DFT results

According to LDA, intermetallic MnNi₅Al₄ (space group P4/mmm) has a computed VBM–CBM gap of 0.00 eV.
According to LDA, rhenium cobalt silicide (ReCo₂Si) (space group Fm-3m) (remark: doubtful) has a ΔHf of 0.02 eV per atom.
According to HISS, CH7N7O4 (space group Pc) (-3% biaxial strain in the (001) plane) has a computed VBM–CBM gap of 4.13 eV.
According to PBEsol+DMFT, strontium copper oxide (SrCu₃O₄) (space group Cmmm) has a computed VBM–CBM gap of 0.00 eV.
At the PET-OMat-S (machine-learned potential) level, intermetallic Hg₂RhAl₃ (space group R-3m) (P = 10 GPa) shows an elastic modulus C44 of 40.87 GPa, a Poisson's ratio (Hill) of 0.395, a polycrystalline longitudinal elastic wave velocity vl of 4.250 km/s, a polycrystalline transverse sound velocity of 1.774 km/s and a ΘD (elastic) of 235.0 K.
According to LDA, gold copper iron oxide (AuCuFe₂O₄) (space group P-6m2) (-1.2% isotropic strain within the (0001) plane) has a density of states N(E) averaged over approximately EF ± 0.2 eV of 1.148 states/eV per atom, a spin polarization P close to the Fermi level of -13.12 % and a largest atomic spin magnetic moment of 2.783 μB.
According to PBEsol+DMFT, titanium cobalt germanide (TiCo₄Ge₃) (space group I4/mmm) (+1.2% isotropic strain within the (001) plane) has a highest long-lived on-site d-electron moment in the paramagnetic (PM) phase of 0.363 μB, a largest instantaneous d-shell moment m_inst of 1.579 μB and a quasiparticle mass renormalization of 1.616.
According to LDA, A7 P (space group R-3m) (-3% biaxial strain in the (0001) plane) has a density of states N(E) averaged over approximately EF ± 0.2 eV of 0.210 states/eV per atom and an average electron speed at the Fermi level of 7.461 10⁵ m/s.
At the PBEsol level, intermetallic Hf₄Co₃Au (space group Pm) shows an atomic volume of 16.4 Å³/atom.
According to HSE12s, NiTeO (space group P4/nmm) has a density of states N(E) averaged over approximately EF ± 0.4 eV of 0.328 states/eV per atom.
According to r²SCAN, Pt3Te2 (space group R32) (+0.75% biaxial strain in the (11-20) plane) has a cell parameter along the c axis of 8.138 Å, a density of 13.02 g/cc, a mean nearest-neighbour (NN) spacing of 2.654 Å, a shortest Te nearest-neighbour distance of 2.654 Å, a distance from tellurium to the furthest atom in its first coordination sphere of 2.730 Å and a (11-20) out-of-plane strain of -0.757 %.
According to MACE-MPA-0 (machine-learned potential), CaCu2In (space group R-3m) (remark: without LO-TO splitting) has a top zone-centre optical mode of 198 1/cm.